Calculated properties

crystal; symmetry; case; functional; remark; density of states within about 0.2 eV of the Fermi energy [states/eV per atom]
MgSc2Au4In; R-3m; (11-20) slab, 4.7 Å thick film; SOGGA; -; 0.657
CaSc4Zn5; P4/mmm; -; LDA; -; 0.862
Ti2SbTe2; R-3m; 2D form, 1L; r2SCAN+SOC; -; 0.599
Ag2AsSe3; Imm2; -; r2SCAN+D4; -; 0.433
Ti2CSb; R-3m; (11-20) surface, 9.6 Å film; r2SCAN; -; 0.631
Sc4O; Cmce; (110) surface, 8.4 Å film; EV93; -; 1.543
TaNbMoMn; P4mm; (110) slab, 6.6 Å thick film; HISS; doubtful: the cells may be in different spin or electronic states, so their differences needn't come from the stated change; 0.535
NbCoP; P-62m; -; HISS; -; 0.440
Ta2NbMo8; C2/m; (100) slab, 7.8 Å thick film; r2SCAN+SOC; -; 0.981
MoPd2; Cmcm; (100) slab, 16.4 Å thick film; PBEsol; -; 0.936
ScAg2Zn; P4mm; (110) slab, 11.7 Å thick film; HSE06; -; 0.432
NbCo4Al5; P4/mmm; (110) slab, 6.0 Å thick film; r2SCAN; -; 0.811